DFT results

compound & symmetry & case & theory & remark & result \\
\hline
TaGe2 & P6222 & (0001) surface, 4.5 Å film & PBEsol & - & γ$_{surf}$ 1.8 J/m2 \\
Rh$_4$As$_4$Te$_3$Se & R3 & - & PET-OMAD-S (machine-learned potential) & - & Hill shear modulus 68.20 GPa; VRH Young's modulus 173.6 GPa; maximum zone-centre phonon frequency ω$_{max}$ of the modelled cell 252.8 1/cm; formation energy referenced to the P213 phases of RhAsTe and RhAsSe 16.08 meV atom⁻¹; Poisson's ratio (Hill) 0.272; speed of sound (longitudinal, polycrystalline) 5.052 km/s \\
Cr$_2$RhN & P$\bar{6}$m2 & neutral Cr vacancy defect (VCr), 36-atom cell & r2SCAN+rVV10 & - & average DOS within approximately ±0.4 eV of the Fermi level 0.908 states/eV per atom \\
La$_3$CrAlS$_7$ & P6$_3$ & Se at the S position (SeS) (site 1 of 3), 1 in 14 & r2SCAN+rVV10 & - & substitution energy E$_{sub}$ 0.7 eV \\
CsBiNb2O7 & Pmc2_1 & neutral O interstitial, 44-atom cell, μ_i = μ_i(pure element) & LDA & doubtful: it includes the strain energy of another functional's geometry & energy of formation -0.1 eV \\
YRhBC & P4/nmm & O at the C position (OC), 1 in 8 & TM & doubtful: it includes the strain energy of another functional's geometry & substitution energy E$_{sub}$ -5.6 eV \\
NiTe$_5$ & P2/m & - & r2SCAN & - & volume per atom 29 Å^3/atom \\
ordered Hf$_{0.5}$Ti$_{0.5}$N & P$\bar{3}$m1 & - & PET-MAD-S 1.6 (machine-learned potential) & - & Hill shear modulus 142.3 GPa; VRH Young's modulus 356.8 GPa; single-crystal elastic constant C11 416.4 GPa; single-crystal elastic constant C12 132.1 GPa; single-crystal elastic constant C13 173.5 GPa; single-crystal elastic constant C33 385.0 GPa \\
YbIr & Pm$\bar{3}$m & (110)-oriented surface, 9.3 Å film & r2SCAN & - & vacuum work function 3.5 eV \\
CdHg$_3$SeTe$_3$ & R3m & Sb at the Se position (SbSe), 1 in 4 & r2SCAN+D4 & - & calculated energy separation between the highest filled and lowest empty states 0.000 eV \\
CoB2SnO6 & R-3 & - & PBEsol & - & maximum site-projected spin moment 2.578 μB \\
NpOSe & P4/nmm & (100)-oriented surface, 3.8 Å film & PBEsol+U & doubtful: the result may have an error that comes from the set-up or the analysis & maximum site-projected spin moment 2.674 μB \\